Computed values

(101)-oriented W$_{2}$B surface in #140, 3.6 Å film by AM05 → work function Φ 3.63 eV
RaAs$_{3}$ in #12, Rb at the Ra position (RbRa), 1 in 8 by rMS-RPBEl (remark: doubtful: it includes the strain energy of another functional's geometry) → substitutional energy 1.42 eV
(110)-oriented CaYS$_{2}$ surface in #123, 5.5 Å film by DFT (LDA) (remark: doubtful: it includes the strain energy of another functional's geometry) → surface energy 0.76 J/m^2
(10$\bar{1}$1)-oriented Pt$_{2}$PdGe$_{4}$ surface in #166, 10.2 Å film by DFT (r2SCAN) → average nearest-neighbour interatomic distance 2.506 Å, separation of the film's two opposite outermost atomic planes 8.611 Å, shortest interatomic contact 2.461 Å
(100)-oriented Ir$_{2}$CoZn surface in #119, 9.2 Å film by HSE12s → electronic density of states near the Fermi level (within about 0.2 eV) 0.413 states/eV per atom, spin polarisation near the Fermi level 10.53 %, largest on-site spin moment 2.667 μB
BaP$_{3}$ in #12, Sn at the P position (SnP) (3-fold site), 1 in 24 by DFT (PBEsol) (remark: doubtful) → cell spin magnetic moment 0.295 μB, largest on-site spin moment 0.018 μB
Mn$_{2}$Fe$_{3}$Ge$_{3}$ in #166 by LDA (VWN) → electronic density of states near the Fermi level (within about 0.4 eV) 0.809 states/eV per atom, spin polarisation near the Fermi level 26.65 %, largest on-site spin moment 2.343 μB
TiV$_{2}$Ge$_{2}$ in #127 by r2SCAN+rVV10 → calculated band gap 0.00 eV
Bi$_{2}$WO$_{6}$ in #41, Ti at the W position (TiW), 1 in 4 by hybrid DFT (HSE06) → doped-site bond distance d$_{avg}$, averaged over the 4 nearest neighbours 1.899 Å, atomic volume change ΔΩ/Ω$_{0}$ -0.497 %
Pd$_{8}$Al$_{15}$Co in #216 by optB86b-vdW → electronic density of states near the Fermi level (within about 0.4 eV) 0.473 states/eV per atom, spin polarisation near the Fermi level -15.49 %, largest on-site spin moment 1.109 μB
(11$\bar{2}$0)-oriented NaGeBiTe$_{3}$ surface in #156, 10.8 Å film by r2SCAN+rVV10 (remark: doubtful: it includes the strain energy of another functional's geometry) → surface energy 0.48 J/m^2
(110)-oriented Mn$_{2}$CoZn surface in #99, 4.0 Å film by DFT (r2SCAN) → electronic density of states near the Fermi level (within about 0.2 eV) 0.776 states/eV per atom, spin polarisation near the Fermi level -60.44 %, largest on-site spin moment 3.706 μB
ordered Sr$_{2}$CuO$_{2}$Br$_{0.5}$Cl$_{0.5}$I in #38 by DFT (r2SCAN) → V/N 21.6 Å³/atom
Bi$_{2}$Si$_{2}$O$_{7}$ in #12 by DFT (PBEsol) → m$_{e}$* 0.72 m_e
Ti$_{5}$Ru$_{6}$Al in #71 by DFT (r2SCAN) → lattice parameter along the a axis 4.313 Å, lattice parameter b 6.112 Å, cell length c 12.95 Å
(10$\bar{1}$0)-oriented Sc$_{3}$Pt$_{2}$Ga$_{3}$ surface in #189, 12.2 Å film by r2SCAN+SOC → work function Φ 3.66 eV
SbP in #2, sheet, 2 layers by DFT (r2SCAN) → electronic density of states near the Fermi level (within about 0.2 eV) 0.130 states/eV per atom
MnFe$_{3}$Te$_{4}$ in #215 by DFT (PBEsol) (remark: not the ground state) → heat of formation 0.13 eV per atom
ordered Mg$_{0.5}$Cd$_{0.5}$Te$_{0.25}$Se$_{0.75}$ in #5 by hybrid DFT (HSE06) → average distance d$_{avg}$ from Se to the 4 nearest atoms 2.631 Å, average distance d$_{avg}$ from Te to the 4 nearest atoms 2.788 Å
EuSeS in #8 by SOGGA (remark: doubtful: it includes the strain energy of another functional's geometry) → heat of formation -1.41 eV per atom
(110)-oriented LiNi$_{2}$Si surface in #225, 9.7 Å film by DFT (r2SCAN) → electronic density of states near the Fermi level (within about 0.2 eV) 0.532 states/eV per atom
YSc$_{2}$N in #166 by DFT (PBEsol) → stiffness matrix element C13 27.63 GPa, stiffness matrix element C33 135.9 GPa, stiffness matrix element C44 20.78 GPa, polycrystalline Poisson's ratio ν (Hill average) 0.286, longitudinal wave speed c$_{L}$ in a polycrystal 5.439 km s⁻¹, transverse wave speed c$_{T}$ in a polycrystalline solid 2.978 km s⁻¹
TaW3S3Se5 in Cm, neutral Ta-on-W antisite (next to 1 S and 5 Se), 24-atom cell by optB88-vdW → electronic density of states near the Fermi level (within about 0.4 eV) 0.438 states/eV per atom
Ca$_{2}$Zn$_{4}$AlGe$_{3}$ in #115, Ga at the Ge position (GaGe) (5-fold site), 1 in 12 by BEEF-vdW → electronic density of states near the Fermi level (within about 0.4 eV) 0.213 states/eV per atom